Q: What does rVV10 give for WTe3O12 in Pm (on the lattice of WMo3O12)?
A: The mean distance to the nearest neighbour is 1.890 Å and the mean distance from the Te site to its 5 nearest neighbours is 1.978 Å.

Q: What does PBE give for MoO3 in Pm-3m (on the lattice of OsO3)?
A: The mean distance to the nearest neighbour is 1.887 Å and the mean distance from the Mo site to its 6 nearest neighbours is 1.887 Å.

Q: What does PBE give for MgGa2P2 in R-3m, rhombohedral (in the unit cell of MgGa2As2)?
A: The mean distance to the nearest neighbour is 2.581 Å and the mean distance from the P site to its 6 nearest neighbours is 2.688 Å.

Task: estimate the PBEsol result for Pb3Si5 in Pmm2 (on the lattice of Sn3Si5).
Answer: mean distance to the nearest neighbour 2.446 Å and mean distance from the Pb site to its 4 nearest neighbours 2.679 Å

Q: What does PBEsol give for zinc-blende InAs in F-43m (+2% uniaxial strain along [001], other dimensions held)?
A: The mean distance to the nearest neighbour is 2.654 Å, the shortest distance from As to its first shell of neighbours is 2.654 Å and the longest distance from As to its first shell of neighbours is 2.654 Å.

Task: estimate the PBE result for In2AlGaO6 in R3 (-3% biaxial strain in the (0001) plane, other dimensions held).
Answer: mean distance to the nearest neighbour 1.937 Å, shortest distance from Ga to its first shell of neighbours 1.930 Å and longest distance from Ga to its first shell of neighbours 2.073 Å

Q: What does r2SCAN give for WZr3Si2Ge2 in Pm, monoclinic (in the unit cell of WTi3Si2Ge2)?
A: The mean distance to the nearest neighbour is 2.589 Å and the mean distance from the Zr site to its 12 nearest neighbours is 2.827 Å.

Q: What does PBEsol give for a sheet of Sn4S3Se (+2.25% biaxial strain in its plane)?
A: The mean distance to the nearest neighbour is 2.621 Å, the height between the outermost atoms is 8.214 Å, the shortest distance from Sn to its first shell of neighbours is 2.575 Å and the longest distance from Sn to its first shell of neighbours is 3.172 Å.